First-principles data

formula, space group, system, functional, remark, result
a-GaZnO (Ga:Zn = 2:1), -, "O atom (bonded to 1 Ga and 3 Zn at 1.89 to 2.06 Å), defect-free quenched configuration #3", r2SCAN with semicore states, such values missed their lab check; a learned potential made the glass, quadrupole coupling C_Q of ¹⁷O -1.58 MHz
the reaction Rh(cod)(Cp)* → Rh(cyclo[CCHCHCHCH])(cod)* + H* on Rh(211) precovered with 7.9 O per nm², -, "1.78 nm² cell, cod: 1,5-cyclooctadiene", harmonic transition-state theory on rev-vdW-DF2, "this method missed its lab check on clean surfaces' barriers; the surface itself rearranges; the layer rearranges into a higher form than its reference, and a lower one may exist; an adsorbate's ring lies on the surface, and has nearly left its metal; may be too fast, as any rise to the separated fragments isn't counted", log10 of the forward rate constant in s⁻¹ (200 °C) 3.7; log10 of the forward rate constant in s⁻¹ (300 °C) 5.5; log10 of the forward rate constant in s⁻¹ (400 °C) 6.8
amorphous Si:H at 10 at.% H concentration (cell composition H₁₂Si₁₀₈), -, "reaction Si-Si + H2S → Si-SH + H-Si of one molecule with one Si-Si bond, site-averaged over 3 representative bonds", r2SCAN+rVV10, this method missed its lab check on reaction energies; a learned potential made the glass; some cells of the glass have a lower form; many such bonds gave no path; at some sites the attacked bond doesn't fully break, "reaction energy (from the free gas and the empty glass, negative if favourable) 0.95 eV"
hafnium diboride (HfB₂), P6/mmm, "Ta diffusion by exchange with a vacancy, substitutional on the Hf site, paired with a Hf vacancy, chemical potentials limited by the elemental phases or spontaneous vacancy formation, competing compounds neglected", optB86b-vdW on r2SCAN geometries, the same calculation in r2SCAN missed its lab check; may not be converged with the cell's size; diffusion in real samples may be far faster, activation energy of diffusion with equilibrium vacancies (Hf-rich) 11.61 eV; activation energy of diffusion with equilibrium vacancies (B-rich) 8.48 eV
4H-silicon carbide, -, "vanadium at the Si position paired with Cl at the C position, on the quasi-cubic site of C and the quasi-cubic site of Si, net spin 1 μB at charge +3 and 2 μB at charge +2", HISS, such values missed their lab check, emission width at 0 K (electron capture at charge +3) 0.41 eV
the gas-phase dissociative electron attachment e⁻ + PH(NEtMe)2 → PH(NEtMe) + NEtMe⁻, -, -, PBE0-D3(BJ)//ωB97X-D3(BJ), not checked against measurements, thermochemical threshold energy at 0 K 2.20 eV
α-alumina, R3̄c, "vacant O site paired with Ga at the Al position, net magnetization 0 μB (q = +2), 1 μB (q = +1), metastable geometry for q = +2", DD-r2SCAN, one charge is never the lowest (negative U), transition level above valence band (+2/+1) 4.25 eV; transition level below conduction band (+2/+1) 5.90 eV
NaCl-type AlN with 4.17% Be and 4.17% Ti substitution on the cation sublattice, -, "stress-free, Al₄₄Be₂Ti₂N₄₈ SQS supercell, one configuration", LDA, the same calculation in r2SCAN+rVV10 missed its lab check, energy relative to the wurtzite phase 182.3 meV per formula unit
gas-phase dissociative electron attachment e⁻ + AlBr3(PMe3) → AlBr3⁻ + PMe3, -, -, CCSD(T)//ωB97X-D3(BJ), not checked against measurements, thermochemical threshold energy at 0 K 0.06 eV
"SiO₂(101) (α-cristobalite, 4.9 single silanols/nm²)", -, "band of the O-H stretch of OH bonded to Si (one mode per cell) at the reacting site after the step O-HfI3* + H2O → O-HfI2(OH)* + HI (earlier: HfI4 binds at O-H and loses I as HI), in-plane cell area of 1.6 nm²", PBEsol, "not checked against measurements; the product may have lower forms; rough, from few k-points", "infrared intensity (per cell, summed over both in-plane directions) 420 km/mol"
wurtzite aluminum nitride, -, "S at the N position paired with O at the N position, charge +1, spin 1/2, about C1 symmetry, nucleus: Al with 3 N at 1.88 to 1.91 Å and 1 O at 2.04 Å, 2.69 Å from the atom with the most spin", DD-PBE0 on HSE06 geometries, this charge is never the stable one, quadrupole coupling eQVzz/h of ²⁷Al 12.0 MHz; net spin on the atom (in its Voronoi cell) 0.171 electrons
TiN(111) with a complete NH monolayer at the would-be N positions, -, "O atom (bonded to C and Al; accepting an H bond from N) of intact adsorbed AlMe2(OiPr), surface coverage 1.08 nm⁻²", PBEsol ΔSCF on r2SCAN+rVV10 geometries, "its lab check passed, but had no case like this; an idealized termination; the hole is probably overscreened in this small cell", "core-level O 1s binding energy (from the Fermi level, calibrated to one measured line) 531.39 eV"
HfZrO4, P21, "Y on Zr's site, an ordered alloy", r2SCAN with HSE06 band edges + a polaron self-interaction correction, the carriers may be the host's own; a charge may not be stable; less sure for a partly filled d or f shell; the host's gap may be too narrow; the carriers probably lie mostly on the host's atoms; this method missed its lab check, transition level above valence band (+1/0) 0.71 eV
a-GaZnO (Ga:Zn = 1:2), -, "Zn atom (bonded to 5 O; 3.88 Å from the defect) at an O vacancy with one H 2.8 Å away (charge -1; as H on metal; the missing O was bonded to 3 Ga; the metals nearest to the vacant site are Ga at 1.5 Å, Ga at 1.6 Å, Ga at 2.5 Å, Zn at 3.3 Å and Zn at 3.7 Å)", HSE06 on r2SCAN geometries, "such values missed their lab check; a learned potential made the glass; metals trap two of the electrons, and in HSE06 such forms are almost never as stable as charge +1", quadrupole coupling C_Q of ⁶⁷Zn 33.7 MHz
zinc blende gallium arsenide, -, "Se at the As position paired with a Ga-on-As antisite, charge -1, atom: As with 4 Ga at 2.43 to 2.48 Å, 4.0 Å from the defect", r²SCAN, -, Bader charge of As (ground state) -0.67 e; change in the Bader charge of As (from the perfect crystal) 0.00 e
dimolybdenum carbide (Mo₂C), Pbcn, "Bi at the Mo position, element-rich limits at μi = μi(pure element) or where a vacancy formation energy reaches zero, other compounds neglected", PBEsol on r2SCAN geometries, not checked against measurements, "solution energy (Mo-rich, Bi from bulk Bi) 5.27 eV; solution energy (C-rich, Bi from bulk Bi) 4.96 eV"
Mo, Im-3m, "Cu-S pair (Cu on Mo's site and S on Mo's site), 108-site supercell, 3.06 Å apart, on lattice sites 3.15 Å apart, sharing 4 host neighbours", r²SCAN, this method missed its lab check on indium's pairs in Cu and Ag, binding energy (positive if they attract) 0.275 eV
wurtzite gallium nitride, P6₃mc, "Be at the Ga position paired with Al at the Ga position, charge -1, atom: N with 1 Be at 1.85 Å, 1 Al at 1.88 Å and 2 Ga at 1.93 Å, 1.9 Å from the defect", PBEsol ΔSCF on r2SCAN geometries, such values missed their lab check, core-level N 1s binding-energy shift (relative to the perfect crystal) -0.92 eV
Zr, P63/mmc, "in shear on (10-10) along [-12-10], other stresses relaxed", r²SCAN, -, "lowest phonon frequency (over a small supercell's wavevectors without the translations, negative if imaginary, at 7.9% shear strain) 0.98 THz"
RuTi, Pm-3m, "Li migration by the vacancy mechanism, on Ti's site, paired with a vacancy of Ti", PBEsol on r2SCAN geometries, not checked against measurements; an upper bound; activation energies built on it missed their lab check, migration barrier (in all three dimensions) 2.68 eV; top of the highest hop in which the guest moves (above the lowest guest-vacancy pair) 1.55 eV
the second transition state in the aqueous oxidation of the Si-H bond of Si(SiH3)F2-H (a cluster model of silicon) by peracetic acid with HF, -, "3 further explicit waters, etchant at 1 mol/L, its parts already together, multistep oxidation; at this point: H-O forms, Si-H breaks, O-O breaks and H transfer", ωB97M-V/SMD//B3LYP-D4, -, Si-H Wiberg bond order (bond to the leaving group) 0.59; intrinsic atomic orbital charge on the central Si 1.38 e; intrinsic atomic orbital charge on the leaving H -0.20 e
Si, Fd-3m, "cleavage on the (310) plane, a cut that shares one atomic plane's atoms between the two sides", HSE06 on r2SCAN geometries, not checked against measurements, "relaxed work of separation (both faces together, in the 1×1 cell) 3.30 J/m²"
a-InGaO (In:Ga = 1:5), -, "O atom (bonded to 1 In and 2 Ga; 2.74 Å from the defect) at interstitial H (charge +1; as a hydroxyl; nearest metals Ga at 2.4 Å, Ga at 2.5 Å, Ga at 2.6 Å, Ga at 2.8 Å and Ga at 3.1 Å)", r²SCAN, such values missed their lab check; a learned potential made the glass; includes a lasting rearrangement of the glass, quadrupole coupling C_Q of ¹⁷O 6.28 MHz; field-gradient asymmetry η 0.35
amorphous In-Ga oxide (In:Ga = 2:1), -, "O atom (neighbours Ga at 1.84 Å (which has 4 O), Ga at 2.05 Å (5 O), In at 2.21 Å (6 O), In at 2.43 Å (6 O); 2.68 Å from the defect) at an O vacancy (charge 0; the missing O was bonded to 1 In and 2 Ga; nearest metals Ga at 1.5 Å, In at 2.1 Å, Ga at 2.1 Å, In at 3.0 Å and In at 3.5 Å)", LAK ΔSCF on r2SCAN geometries, not checked against measurements; a learned potential made the glass, core-level O 1s binding-energy shift (relative to its element's mean in the defect-free film) 0.68 eV